Simulation summary

DFT (r2SCAN) gives Na substituting for Co in CoSn2 (space group I4/mcm) (1 in 8) an electronic DOS in a window of about ±0.4 eV centered on the Fermi energy of 0.538 states/eV per atom.

vdW-DF-cx gives a neutral Sn-on-Fe antisite in FeCoSn4 (space group I422) (24-atom cell) an electronic DOS in a window of about ±0.4 eV centered on the Fermi energy of 0.751 states/eV per atom, an electron spin polarization in an energy window around E_F of -22.28 % and a highest spin magnetic moment among all atomic sites of 1.913 μB.